Simulation summary

r2SCAN+rVV10 gives Ba$_{2}$SrZrW$_{2}$O$_{5}$N$_{4}$ (space group Cc) a formation energy of -2.2 eV/atom.
an estimate of Ce³⁺'s light (r2SCAN+U ΔSCF and a learned potential's force constants) predicts that LiSrCaMg$_{2}$AlN$_{4}$ (space group P2$_{1}$/m) has an estimated Stokes shift of Ce³⁺ of 0.20 eV and an estimated width of each of Ce³⁺'s two emission bands at 300 K of 189 meV.
r2SCAN+rVV10 predicts that CsAgF$_{4}$ (space group Cmc2$_{1}$) has a density of 4.30 g/cm³, an energy above competing phases of 47 meV/atom and a cohesive energy of 3.14 eV/atom.
r2SCAN+rVV10 gives HfZr$_{3}$TiTcSe$_{12}$ (space group P1) a density of 5.85 g/cm³, an energy above competing phases of 57 meV/atom and a cohesive energy of 5.10 eV/atom.
r2SCAN gives a (10$\bar{1}$) slab of Ba$_{24}$HgHf$_{5}$O$_{34}$(O$_{2}$) (space group P1) (remark: perhaps lowered by a distortion) a surface energy of 0.7 J/m2.
r2SCAN predicts that Ti$_{5}$V$_{4}$C$_{6}$ (space group P2$_{1}$/m) has a bulk modulus of 191 GPa.
G₀W₀@r2SCAN gives V$_{2}$W$_{2}$O$_{11}$ (space group P$\bar{1}$) a calculated band gap by G0W0 of 2.34 eV.
HSE06 gives Be$_{2}$Zn$_{3}$Al$_{5}$As$_{5}$Te$_{5}$ (space group P$\bar{4}$) a calculated band gap with spin-orbit coupling of 2.21 eV.
r2SCAN predicts that KTiO$_{2}$(10$\bar{1}$4) (space group R$\bar{3}$m) has a work function of 1.7 eV.
r2SCAN predicts that Ba$_{2}$Ir$_{3}$O$_{10}$(11$\bar{1}$) (space group C2/m) has a surface energy of 0.8 J/m2.
G₀W₀@r2SCAN gives Na$_{2}$Hf(BO$_{3}$)$_{2}$ (space group R$\bar{3}$) a calculated band gap by G0W0 of 8.00 eV.
HSE06 gives Y$_{2}$Te$_{3}$ (space group R$\bar{3}$m) a calculated least direct gap of 2.34 eV and a calculated band gap with spin-orbit coupling of 1.34 eV.
r2SCAN+U, with faces that a learned potential relaxed and DFT didn't gives Zn$_{3}$FeO$_{4}$ (space group Pmn2$_{1}$) a formation energy of a 5 nm particle, from slabs that a learned potential relaxed and DFT didn't of -1.501 eV per atom.
r2SCAN gives LaOS (space group Cmce) a shear modulus of 43 GPa and a Young's modulus of 111 GPa.
r2SCAN+rVV10 gives RbIrSe$_{2}$ (space group R$\bar{3}$m) (elements: metals) an energy of the cheapest swap of two unlike atoms of 5.74 eV.
r2SCAN+rVV10 predicts that Ge$_{2}$SiO$_{6}$ (space group C2/m) has a density of 5.45 g/cm³, an energy above competing phases of 103 meV/atom and a cohesive energy of 5.49 eV/atom.
r2SCAN predicts that Ca3Hf2O7 (space group Cmc21) has a volume of 13 Å³/atom.
r2SCAN+rVV10 gives GeSi$_{4}$ (space group P4$_{1}$2$_{1}$2) a formation energy of 0.1 eV/atom.
r2SCAN+D4 gives CdF$_{2}$·2H$_{2}$O (space group I$\bar{4}$m2) a density of 3.75 g/cm³ and an energy above competing phases of 26 meV/atom.
r2SCAN+rVV10 predicts that InTe$_{2}$ (space group I4/mcm) has a formation energy of -0.1 eV/atom.
r2SCAN+rVV10 predicts that K2TcO3F3 (space group P3m1) has a hole self-trapping energy of 0.92 eV and a depth of the self-trapped hole's level of 2.70 eV.
r2SCAN+rVV10 predicts that K$_{4}$Hg$_{2}$PoSe (space group I4$_{1}$/amd) has a bulk modulus of 20 GPa.
PBEsol gives the (001) surface of BaHfZrOs3PdAl2 (space group Pmmn) a work function of 2.2 eV.
r2SCAN predicts that Li4Zn2GaSbSe2S6 (space group C2) has a density of 3.37 g/cm³, an energy above competing phases of 34 meV/atom and a cohesive energy of 3.31 eV/atom.
r2SCAN+rVV10 gives the (110) surface of Ba (space group Im-3m) a work function of 2.5 eV. Experiment gives Ba (Im-3m) a work function of 2.48 eV (polycrystal, photoelectric).
r2SCAN gives Hf$_{2}$WO$_{6}$F$_{2}$ (space group Cmm2) a hole self-trapping energy of 0.55 eV and a depth of the self-trapped hole's level of 1.41 eV.
HSE06 gives Li$_{2}$Mo$_{2}$Se$_{3}$ (space group P$\bar{1}$) a calculated least direct gap of 2.13 eV and a calculated band gap with spin-orbit coupling of 1.98 eV.
r2SCAN predicts that Nd4TeSe5 (space group I-4) has a mean surface energy of the equilibrium shape of 0.53 J/m², a flatness of the equilibrium shape of 1.21, an elongation of the equilibrium shape of 1, a sphericity of the equilibrium shape of 0.93 and a formation energy of a 5 nm particle of -1.969 eV per atom.
r2SCAN+D3 predicts that ZrCl$_{3}$ (space group P6$_{3}$/mcm) has a formation energy of -2.1 eV/atom. As measured, ZrCl3 (phase not stated) has a formation enthalpy of -719.6 kJ/mol.
PBEsol gives Ca3MoO6 (space group R-3) a formation energy of -2.8 eV/atom.
r2SCAN predicts that Co$_{3}$Pt$_{5}$(111) (space group Cmmm) has a surface energy of 2.0 J/m2.
r2SCAN predicts that Fe$_{4}$AlSi$_{3}$(11$\bar{2}$3) (space group R3) (remark: on the Fe2AlSi side of (11−23), with the saddle 0.07 eV below the gas) has a barrier to splitting gaseous NH3 in r2SCAN of 0.00 eV.